Calculated properties

baddeleyite (zirconia), Nb(Zr)-Sr(Zr) complex, charge 0, spin 1/2, about C1 symmetry, nucleus: Zr with 7 O at 2.03 to 2.25 Å, 3.12 Å from the atom with the most spin | r2SCAN on HSE06 geometries (remark: this charge is never the stable one; the isotropic part lacks core polarization; in a test radical the isotropic part was over 25% off the all-electron value) | ⁹¹Zr anisotropic hyperfine coupling constant b (A∥ = a + 2b): 0.23 MHz
polar orthorhombic hafnium oxide [Pca21], Zr(Hf)-Zr(Hf) complex, charge -1, spin 1/2, about C1 symmetry, nucleus: Zr with 7 O at 2.08 to 2.40 Å, part of the defect, 3.23 Å from the atom with the most spin | r2SCAN on HSE06 geometries (remark: hardly checked against measurements for such a metal; the electron may be partly the host's own; the orbital term is left out, and may be large; the isotropic part lacks core polarization; in a test radical the isotropic part was over 25% off the all-electron value) | ⁹¹Zr anisotropic hyperfine coupling constant b (A∥ = a + 2b): -7.90 MHz
HZO [Pc], Sc(Hf)-V(O) complex, polar orthorhombic phase, Hf and Zr in alternate (001) planes, charge 0, spin 1/2, on the O site with 2 Hf and 1 Zr at a mean 2.11 Å, about C1 symmetry, nucleus: Zr with 7 O at 2.04 to 2.28 Å, 3.54 Å from the atom with the most spin | PBEsol on HSE06 geometries (remark: the isotropic part lacks core polarization) | ⁹¹Zr anisotropic hyperfine coupling constant b (A∥ = a + 2b): -0.56 MHz
α-quartz silica [P3221], Zr(Si)-Cu(i) complex, charge +2, spin 1/2, about C1 symmetry, nucleus: Zr with 4 O at 1.88 to 2.06 Å, part of the defect, 3.0 Å from the atom with the most spin | r2SCAN on HSE06 geometries (remark: hardly checked against measurements for such a metal; the isotropic part lacks core polarization; in a test radical the isotropic part was over 25% off the all-electron value) | ⁹¹Zr anisotropic hyperfine coupling constant b (A∥ = a + 2b): -0.60 MHz
α-alumina, N(O)-Zr(Al) complex, charge +1, spin 1/2, about C1 symmetry, nucleus: Zr with 5 O at 1.97 to 2.17 Å and 1 N at 2.18 Å, part of the defect, 2.18 Å from the atom with the most spin | r2SCAN on HSE06 geometries (remark: the isotropic part lacks core polarization; in a test radical the isotropic part was over 25% off the all-electron value) | ⁹¹Zr anisotropic hyperfine coupling constant b (A∥ = a + 2b): -12.0 MHz
cubic yttrium oxide [Ia-3], Zr(Y)-V(Y) complex, charge -1, spin 1/2, on the Y site with 6 O at a mean 2.28 Å and the Y site with 6 O at a mean 2.28 Å, about C1 symmetry, nucleus: Zr with 6 O at 1.98 to 2.28 Å, part of the defect, 5.71 Å from the atom with the most spin | DD-PBE0 on HSE06 geometries (remark: this charge is never the stable one; the isotropic part lacks core polarization) | ⁹¹Zr anisotropic hyperfine coupling constant b (A∥ = a + 2b): -0.04 MHz
cubic indium oxide, Zr(In)-F(i) complex, charge +1, spin 1/2, on the In site with 6 O at a mean 2.19 Å, about C1 symmetry, nucleus: Zr with 6 O at 2.08 to 2.19 Å and 1 F at 2.09 Å, part of the defect, 2.14 Å from the atom with the most spin | r2SCAN on HSE06 geometries (remark: a lower, rearranged state exists; the isotropic part lacks core polarization; in a test radical the isotropic part was over 25% off the all-electron value) | ⁹¹Zr anisotropic hyperfine coupling constant b (A∥ = a + 2b): -0.49 MHz